Calculated properties

formula	symmetry	system	method	remark	result
rock-salt MgO	-	Li–vacancy complex (LiMg–VMg), charge 0, spin 1/2, about C2v symmetry, nucleus: Mg with 6 O at 2.02 to 2.32 Å, 2.32 Å from the atom with the most spin, mean of 4 alike	hybrid DFT (HSE06)	the isotropic part lacks core polarization	principal value of A(²⁵Mg) with the lowest magnitude 0.21 MHz; principal value of A(²⁵Mg) with the second-largest magnitude 0.75 MHz; principal value of A(²⁵Mg) with the greatest magnitude 0.76 MHz
bixbyite In2O3	-	Sn–vacancy complex (SnIn–VO), In site, CN = 6 (O), d_avg = 2.19 Å, M = 1 μB (q = +2), 0 μB (q = +1)	DD-r2SCAN	one charge is never the lowest (negative U); the pair isn't bound at some charges; the host also self-traps holes; such barriers missed their lab check, and real ones can be far lower	hole capture barrier E_b (classical, CCD, initial charge state q = +1) 0.73 eV
diamond-cubic Ge	Fd-3m	N–vacancy pair (NGe–VGe), at the measured lattice, charge 0, spin 1/2, about Cs symmetry, nucleus: N with 3 Ge at 1.94 to 1.95 Å, part of the defect, 4.35 Å from the atom with the most spin	r2SCAN on HSE06 geometries	probably depends on the cell's size; sensitive to the k-mesh; in a test radical the isotropic part was over 25% off the all-electron value	isotropic hyperfine parameter A_iso of ¹⁴N 0.17 MHz; dipolar hyperfine coupling T of ¹⁴N (A∥ = A_iso + 2T) 0.13 MHz
Si-O bond breaking by H3PO4(aq) in SiO2 modeled as a Si(OH)3-OSiH3 cluster	-	associative attack at 1 molar etchant, with 2 more water molecules included explicitly	PBE0-D3(BJ)/SMD//B3LYP-D4	this method missed its lab check	ΔG_RC relative to isolated reactants (T = 25 °C) 11.1 kJ mol⁻¹; Gibbs free energy at 25 °C of adduct intermediate Int1 referenced to the infinitely separated reactants 34.3 kJ mol⁻¹; free energy of the hydrogen-transfer transition state TS2 with respect to the isolated reactants at 25 °C 62.4 kJ mol⁻¹; free energy of the third transition state (Si-O bond breaking) with respect to the isolated reactants at 25 °C 62.1 kJ mol⁻¹; ΔG of the product complex vs. separated reactants (25 °C) 15.3 kJ mol⁻¹
monolayer WSe2 capped with amorphous HfO2	-	Hf atom (bonded to 4 O at 1.94 to 2.16 Å, 1 H at 2.17 Å and 1 Se at 3.26 Å; bonded to the added H; 1.5 Å into the amorphous HfO2 from the interface) at an O vacancy with added H (charge +1; 1.9 Å into the amorphous HfO2 from the interface) in a stack	HSE06 ΔSCF on HSE06+D3(BJ) geometries	atoms' shifts narrowly missed their lab check; one small model of the interface; the frozen core made Hf's shifts 21% too large in test molecules	Hf 4f BE shift vs. the same atom without the defect 0.35 eV
hydroxylated monoclinic ZrO2(001) (bridging OH density 7.5 nm⁻²)	-	band of the O-H stretch of hydrogen-bonded OH bonded to two Zr (3 modes per cell) at the reacting site before the step O-H* + MoO2Cl2 → O-MoO2Cl* + HCl, cell area 1.1 nm²	r2SCAN+rVV10	not checked against measurements	per-cell infrared absorption intensity for light polarized normal to the surface 14 km/mol
amorphous In-Ga-Zn oxide (In:Ga:Zn = 1:3:2)	-	In atom (with a share of the trapped electrons; neighbours O at 2.13, 2.17 and 2.17 Å; nearest metal In at 2.90 Å; 3.88 Å from the defect) at interstitial H (charge -1; as a hydroxyl; nearest metals Zn at 2.6 Å, Zn at 2.7 Å, Ga at 2.7 Å, In at 2.8 Å and Ga at 2.9 Å)	LAK on r2SCAN geometries	such values missed their lab check, which had only other elements; a learned potential made the glass; metals trap two of the electrons, and in HSE06 such forms are almost never as stable as charge +1	QCC C_Q for In-115 -305 MHz; asymmetry η_Q of the quadrupole coupling tensor 0.39
4H-SiC	-	As–Mg complex (AsSi–MgSi), 4H polytype, charge 0, spin 1/2, on the quasi-cubic site of Si and the quasi-cubic site of Si, about C1 symmetry, nucleus: Si with 4 C at 1.87 to 1.89 Å, 1.87 Å from the atom with the most spin	r2SCAN on HSE06 geometries	-	N↑ − N↓ in the atom's Voronoi cell 0.003 electrons
In-Ga-O in the amorphous phase (In:Ga at. ratio 2:1)	-	Ga atom (bonded to 4 O; 2.32 Å from the defect) at interstitial H (charge -1; as H on metal; nearest metals In at 1.9 Å, In at 1.9 Å, Ga at 2.3 Å, In at 3.2 Å and Ga at 3.3 Å)	LAK on r2SCAN geometries	such values missed their lab check; a learned potential made the glass; usually not the lowest form at this charge; the sign means little, as η is near 1	⁷¹Ga QCC (C_Q) 13.3 MHz
a free-standing (112) film of 8 cation layers cut from tetragonal (P42/nmc) Hf0.5Zr0.5O2	-	indexed on a 3.6 × 3.6 × 5.2 Å cell, Hf and Zr in alternate planes, with 1 NH3 taken up on each face per 37 Å² cell	r2SCAN+rVV10	not checked against measurements; it may have no barrier to the lower form; sensitive to the arrangement of H; only metastable	effective coordination number (ECN) in cation layer 7, counting from the face with higher E_vac 6.0; effective coordination number (ECN) in cation layer 8, counting from the face with higher E_vac 5.7
the reaction Al(C2H5)(Cp)* → Al(Cp)* + C2H5* on Al/Cu-terminated η2-CuAl(001) (axes b < c < a)	-	-	harmonic transition-state theory on r2SCAN+rVV10//rev-vdW-DF2	the same calculation in rev-vdW-DF2 missed its lab check on barriers	log10(k_f/s⁻¹) at 200 °C 10.5; log10(k_f/s⁻¹) at 300 °C 11.1; log10(k_f/s⁻¹) at 400 °C 11.5; log10 of the site-normalized backward rate constant in s⁻¹ at unit coverages, 300 °C 9.5
first transition state in the aqueous cleavage of the Si-O bond of Si(C(CH3)3)(OH)2-OSiH3 (a cluster model of a low-k film or a silane's monolayer) by H3PO4	-	3 further explicit waters, etchant at 1 mol/L, associative path; at this point: Si-O forms and H transfer	B3LYP-D4/C-PCM	-	interatomic distance r(Si-O) for the bond to the departing group 1.633 Å; unsigned wavenumber of the imaginary mode 113 cm⁻¹; internuclear distance of the nascent Si–O bond 2.372 Å; angle between the incoming and leaving groups at the reaction center 79 degrees
hydroxylated wurtzite ZnO(0001) (5.6 bridging OH/nm²)	-	surface Zn atom (bonded to 3 O, and to O of the adsorbate; 1.3 Å below the adsorbate-free surface's top heavy atom) beside the adsorbed product of the step O-SnMe3* + H2O → O-SnMe2(OH)* + CH4 (earlier: SnMe4 binds at O-H and loses Me as CH4), adsorbate coverage of 0.92 per nm²	r2SCAN ΔSCF on r2SCAN+rVV10 geometries	its lab check passed, but had no case like this; the slab has an unscreened polarization field; the slab's own field lowers the top's lines by roughly 0.2 eV against the substrate's; the product may have lower forms	binding energy offset of the zinc 2p3/2 photoemission peak from the substrate's own peak 0.09 eV; initial-state contribution to the Zn 2p3/2 core-level shift relative to the substrate peak -0.04 eV
hexagonal La2O3	-	N at the O position (NO), μ_tot(q = +5) = 0 μB, μ_tot(q = +4) = 1 μB	DD-r2SCAN	an unsure charge correction	mass-weighted lattice relaxation ΔQ between the +5 and +4 charge states 3.59 amu^½ Å; largest single-atom relaxation between charge states +5 and +4 0.17 Å
OH-terminated amorphous Ta2O5 (4.7 OH nm⁻²)	-	O atom (in C3H8AlO2; bonded to C and Al; accepting an H bond from O) of the adsorbed product of the step O-AlMe(OiPr)* + H2O → O-Al(OH)(OiPr)* + CH4 (earlier: AlMe2(OiPr) monomer binds at O-H and loses Me as CH4), adsorbate coverage of 0.79 per nm²	r2SCAN on r2SCAN+rVV10 geometries	one small patch, and a learned potential made the glass; the surface is metastable, as it has a lower form; the product may have lower forms	ground-state q_Bader(O) -1.36 e; atoms-in-molecules (AIM) charge on O with the core vacancy present and its charge counted -0.77 e; change in adsorbate Bader electron population from the ground state to the core-hole state (overestimates electron transfer) 0.14
BAs	F-43m	Si_B at the B core of the 30° Shockley partial dislocation, Burgers vector 1/6⟨112⟩, line along ⟨110⟩, glide plane (111), core structure: glide set, with its core atoms paired along the line, one defect per 13.5 Å of line	DFT (r2SCAN)	this method missed its lab check in Si; the clean dislocation would itself be charged; includes the potential of a charged line, which depends on the cell	segregation energy to the dislocation for charge state +1, sign chosen so that positive means attraction 0.97 eV
monoclinic HfO2	-	Nb–Sr complex (NbHf–SrHf), lowest-energy configuration for each charge state	DFT (r2SCAN)	the supercell may bias an open shell's anisotropy; not checked against measurements	slope of defect formation energy vs. (001) biaxial tensile strain, charge state -2, Fermi level at VBM -294 meV/%; rate of change of formation energy with axial tensile strain, stress applied along [100] only, charge -2, electron chemical potential at the valence band maximum -157 meV/%
the reaction Rh(acac)(cod)* → Rh(acac)* + cod* on Rh(111) precovered with 5.1 H per nm²	-	1.57 nm² cell, acac: acetylacetonate, cod: 1,5-cyclooctadiene	optB88-vdW//rev-vdW-DF2	the same calculation in rev-vdW-DF2 missed its lab check on clean surfaces' barriers; only an estimate, as no saddle converged	barrier height from the adsorbed reactant to the transition state 1.76 eV
Al2O3 on InGaZn4O7 (both amorphous)	-	Ga atom (bonded to 4 O at 1.82 to 1.90 Å; 3.2 Å from the defect's centre; 3.5 Å into the amorphous InGaZn4O7 from the interface) at an O vacancy with added N (charge +2; spin moment 1 μB; 0.6 Å into the amorphous InGaZn4O7 from the interface) in a stack	r2SCAN ΔSCF on HSE06 geometries	atoms' shifts narrowly missed their lab check; one small model of the interface; the mean of any spin-split line; includes a wider rearrangement of the stack	gallium 2p binding energy minus its average over the interior of the amorphous InGaZn4O7 lacking the defect 0.45 eV
InSb (space group F-43m) doped with 4.5×10²⁰ cm⁻³ C occupying 3.12% of the Sb sublattice	-	neutral dopants in a periodic supercell, lattice constants fixed at the undoped r2SCAN+rVV10 values, without SOC	LAK on r2SCAN geometries	not checked against measurements	doping-induced energy shift of the bottom level of the split CB edge manifold -0.230 eV; spectral weight of the lowest level of the split conduction band edge 82 %; change in energy on doping of the second-lowest level arising from the conduction band edge splitting 0.510 eV; Bloch spectral weight of the next-to-lowest level of the split CB edge 13 %
fourth transition state in the aqueous cleavage of the Si-Si bond of SiHF2-SiH3 (a cluster model of silicon) by NH2O⁻	-	3 further explicit waters, etchant at 1 mol/L, associative path; at this point: Si-Si breaks	B3LYP-D4/C-PCM	-	Si–Si_LG distance (LG: leaving group) 2.933 Å; unsigned wavenumber of the imaginary mode 131 cm⁻¹
Re-substituted InGaZnO4 (R3m, 11.1% of the In sublattice, 1.4×10²¹ cm⁻³)	-	Ga and Zn on separate crystal planes, periodically arranged neutral dopants, cell fixed to the undoped r2SCAN one, spin-orbit interaction omitted	LAK on r2SCAN geometries	the same calculation in HSE06 missed its lab check	calculated E_g(charged) − E_g(neutral) for the undoped host with as many extra electrons in jellium 0.017 eV; absorption-edge upshift ΔE (undoped host + jellium, same electron concentration n) 1.343 eV; optical mass of the pristine host at the same free-electron density with compensating jellium 0.465 mₑ; bare plasma frequency ω_p of the dopant-free host with equally many electrons in jellium 2.01 eV
4-layer GaSe with AbbA CaaC AccA CaaC stacking	-	stacking notation starts at the bottom, capitals mark anions	HSE06 on r2SCAN+rVV10 geometries	not checked against measurements	VBM vs. upper vacuum level (at 0.08 of Γ→M) -5.733 eV; share of the VBM partial charge density in layer 1 from the bottom 15 %; share of the VBM partial charge density in layer 2 from the bottom 37 %; share of the VBM partial charge density in layer 3 from the bottom 35 %; share of the VBM partial charge density in layer 4 from the bottom 13 %; E_C(Γ) − E_vac,top -3.599 eV
amorphous-phase InGaZnO4	-	Zn atom (bonded to 4 O; 2.30 Å from the defect) at an O vacancy with one H 4.1 Å away (charge -1; as H on metal; the missing O was bonded to 2 Ga and 1 Zn; the metals nearest to the vacant site are In at 2.0 Å, In at 2.1 Å, In at 2.4 Å, Ga at 2.8 Å and Ga at 3.5 Å)	DFT (r2SCAN)	such values missed their lab check; a learned potential made the glass; it may ionize in a larger cell; metals trap two of the electrons, and in HSE06 such forms are almost never as stable as charge +1	electric quadrupole interaction constant C_Q(⁶⁷Zn) 17.3 MHz; asymmetry η_Q of the quadrupole coupling tensor 0.72
AlN with dual cation substitution by Be (8.33%) and Si (8.33%) in the layered-hexagonal (h-BN-type) phase, layers held planar	-	fully relaxed, single Al40Be4Si4N48 SQS	r2SCAN+rVV10	not checked against measurements	E − E_wz 241.5 meV per formula unit
amorphous In-Ga oxide (In:Ga = 1:5)	-	108 O atoms, defect-free, quenched sample 6	DFT (r2SCAN)	not checked against measurements; a learned potential made the glass	mean initial-state 1s binding energy of the 6 O atoms bound to 2 Ga minus that of all O atoms -0.80 eV; mean initial-state 1s binding energy of the 43 O atoms bound to 3 Ga minus that of all O atoms 0.14 eV; O 1s XPS binding energy shift from the all-O average (initial-state approximation, mean of the 5 sites bonded to 2 In and 1 Ga) -0.22 eV; O 1s XPS binding energy shift from the all-O average (initial-state approximation, mean of the 4 sites bonded to 2 In and 2 Ga) 0.41 eV; O 1s XPS binding energy shift from the all-O average (initial-state approximation, mean of the 46 sites bonded to 1 In and 2 Ga) -0.06 eV; O 1s XPS binding energy shift from the all-O average (initial-state approximation, mean of the 3 sites bonded to 1 In and 3 Ga) 0.39 eV
2D NbOFCl of NbOI2 type with alternating Cl–F bridge order and metal pairing across Cl	-	structure relaxed starting from a polar configuration	HSE06 on r2SCAN+rVV10 geometries	not checked against measurements; another form is lower than the polar one	valence band maximum relative to the vacuum above (at X) -6.488 eV; Y-valley conduction band edge E_c relative to the vacuum level on the upper side -4.748 eV
gas-phase dissociative electron attachment e⁻ + CoCp(NMe3) → CoCp⁻ + NMe3	-	-	PBE0-D3(BJ)//ωB97X-D3(BJ)	not checked against measurements; a structure keeps a stray imaginary mode	reaction threshold energy from thermochemistry at 0 K 0.57 eV
O(2×1)/W(110) with threefold-hollow adsorption at θ_O = 0.5	-	Mo atom (in C5MoO5; bonded to 5 C, and to O of the surface) of reacted Mo(CO)6 (split into C5MoO5 (on O) and CO (on W)), adsorbate coverage of 0.88 per nm²	r2SCAN ΔSCF on r2SCAN+rVV10 geometries	its lab check passed, but had no case like this; its calibration, in a metal, may not carry over; other products may be lower; less sure for a transition metal in a compound	Mo 3d5/2 binding energy (referenced to the Fermi level, calibrated to one measured line) 228.10 eV
Ga2O3	C2/m	cleavage along a (100) plane decorated with H interstitials, β-gallia type, setting with b < c < a and β = 104°, 1 H per 1×1 surface cell (5.64 per nm²), no net charge, cut where adjacent planes are 1.83 Å apart, O outermost on both sides	PBEsol on rescaled r2SCAN geometries	not checked against measurements	rigid ΔW_sep per H atom (doped minus pure crystal) -0.53 eV; peak cohesive stress in unrelaxed cleavage, approximated by the stress at r2SCAN's peak-stress opening 9.15 GPa; relative change in peak traction compared with the pure crystal, estimated at the r2SCAN peak opening -40.7 %
hydroxylated α-cristobalite SiO2(101) (single silanols, 4.9 OH/nm²)	-	band of the C-C stretch of CH3 bonded to C (mixed with the rock of CH3 bonded to C; the higher in wavenumber of 2 such; one mode per cell) at the reacting site before the step O-Hf(NEtMe)(OH)2* + H2O → O-Hf(OH)3* + HNEtMe (earlier: Hf(NEtMe)4 binds at O-H and loses NEtMe as HNEtMe, then H2O replaces the grafted group's NEtMe with OH, releasing HNEtMe (twice)), cell area 1.6 nm²	DFT-PBEsol	not checked against measurements	per-cell infrared absorption intensity for light polarized normal to the surface 0.6 km/mol
Ru72Ta18N10 in amorphous form	-	melt-quench model	r2SCAN on PBEsol geometries	a learned potential made the glass	D(E_F) 0.79 states/(eV atom)